First-principles data

At the TASK level, a (101)-oriented surface of NbW₅Mo₄ [P4/mmm] (t_film = 12.4 Å) shows an electron work function of 3.3 eV.